First-principles data

crystal & space group & case & experiment & functional & remark & result \\
\hline
Mg$_6$Al$_7$ & #166 & - & - & r2SCAN & - & mean atomic volume 19.1 Å3/atom \\
Cu$_2$MgGeSe$_2$S$_2$ & #5 & - & - & r2SCAN & - & modulus of rigidity (G) 28 GPa; tensile modulus 73 GPa \\
CaCrO3 & Pnma & - & - & r2SCAN & - & total magnetic moment per atom 0.00 μB per atom \\
MgHfF$_6$ & #225 & - & - & HSE06 & - & calculated direct band gap 9.73 eV \\
KPbP & P63mc & - & - & HSE06 & - & calculated electronic band gap 0.93 eV \\
Mg$_2$ZrCu & #123 & - & - & r2SCAN & - & maximum local moment m$_{max}$ 0.43 μ_B; magnetization 0.00 T; spin polarization ratio at the Fermi energy (absolute value) 0.00 %; energy advantage of parallel spin alignment over the best alternative arrangement -7 meV per magnetic atom \\
Heusler ScNi$_2$Sn & - & (110) slab & - & BEEF-vdW, on RPBE's structures & - & E$_{ads}$ of CO (BEEF-vdW) -1.63 eV \\
BaNdInO$_4$ & #14 & - & - & r2SCAN & - & crystal elongation from the Wulff construction 1.005; flatness of the crystal's equilibrium form 1.04; Wulff area fraction of the main facet family 27 %; area-weighted mean surface energy from the Wulff construction 1.04 J/m2; energy of formation of a 5 nm nanocrystal -2.666 eV per atom; degree of sphericity of the equilibrium crystal habit 0.93 \\
LaRh6AlGe3 & P-6m2 & - & - & r2SCAN, from the Fermi surface & - & ⟨ħω_p⟩ 3.05 eV \\
Sm$_2$Ru$_5$Ga$_9$ & #139 & (103) slab & - & r2SCAN & - & workfunction 4.09 eV \\
B1 PbS & - & - & shear modulus = 34.3 GPa (isotropic-solid value), Young's modulus = 70.2 GPa (300 K, ultrasonic pulse-echo) & r2SCAN+rVV10 & - & modulus of rigidity (G) 33 GPa; tensile modulus 84 GPa \\
MgSn$_2$O$_5$ & #63 & Mn$_{\mathrm{Mg}}$ center & - & r2SCAN, against HSE06's band edges & - & donor level below the CBM 0.70 eV; depth of the defect's deepest level from the nearer band edge 1.32 eV \\
Y$_{12}$In$_{11}$GaS$_{36}$ & #6 & - & - & HSE06+D3 & - & heat of formation -1.49 eV per atom \\
Fe₄TmSi₂ & Pnnm, #58 & - & - & r2SCAN & 4f moments left out; the magnetic order is undecided & total magnetic moment per atom 1.29 μB per atom \\
Ga2GeBr8 & C2/m & - & - & rev-vdW-DF2 & - & heat of formation -0.73 eV per atom \\
Na2ZrTe3 & C2/m & (10-1) surface & - & r2SCAN+rVV10 & - & CBM depth below vacuum (semi-local functional) 3.94 eV; IE (semilocal DFT) 4.88 eV \\
Cu2MgIn2S5 & Cm & - & - & r2SCAN & - & mean atomic volume 21.5 Å3/atom \\
YTi$_2$Ga$_4$ & #139 & - & - & r2SCAN+rVV10 & - & maximum local moment m$_{max}$ 0.74 μ_B; magnetization 0.00 T; spin polarization ratio at the Fermi energy (absolute value) 0.00 %; energy advantage of parallel spin alignment over the best alternative arrangement -13 meV per magnetic atom \\
CaPb2O3 & Pnma & - & - & r2SCAN & - & modulus of rigidity (G) 18 GPa; tensile modulus 44 GPa \\
SrMn$_2$F$_6$ & #162 & (10$\bar{1}$1) slab & - & r2SCAN+U & - & specific surface energy 0.49 J/m2 \\
ScIrAl & Pnma & (110) surface & - & r2SCAN & - & specific surface energy 1.77 J/m2 \\
PrEuPd4 & F-43m & (100) surface & - & r2SCAN & - & workfunction 3.11 eV \\
Li4SrN2 & I41/amd & - & - & r2SCAN & - & mass density 2.46 g/cm^3; ΔE vs. competing phases -15 meV/atom; energy of cohesion 3.06 eV per atom \\
SbTeSe$_3$ & #11 & (113) slab & - & r2SCAN+rVV10 & - & specific surface energy 0.13 J/m2 \\
RhIn3 & P42/mnm & (100) surface & - & RPBE & - & specific surface energy 0.64 J/m2 \\
CaTi$_3$Bi$_4$ & #164 & - & - & r2SCAN & - & mean atomic volume 32.2 Å3/atom \\
YPdZn & #62 & - & - & r2SCAN+rVV10 & - & mean atomic volume 19.1 Å3/atom \\
Li$_2$PbGeS$_4$ & #121 & - & band gap = 2.41 eV (tetragonal), density = 4.244 g/cm³ (tetragonal, 173 K, calculated from X-ray cell) & HSE06 & - & calculated direct band gap 3.10 eV; calculated band gap including spin-orbit coupling 2.15 eV; mass density 4.21 g/cm^3; ΔE vs. competing phases -10 meV/atom \\
Li$_2$BaSiS$_4$ & #121 & - & - & derived from HSE06, and from the study of doping limits (r2SCAN, against HSE06's band edges) & - & width of the Fermi-level window between the doping limits 2.66 eV \\
Ti$_7$WAl$_{24}$ & #123 & (100) slab & - & r2SCAN & - & specific surface energy 1.94 J/m2 \\
UCu5In & Pnma & - & - & r2SCAN & - & mean atomic volume 15.4 Å3/atom \\
CaZn$_2$As$_2$ & #164 & neutral V$_{\mathrm{Zn}}$ center, μ_Zn at the Zn-rich limit & - & r2SCAN+rVV10 & - & formation energy E$_f$ 1.46 eV \\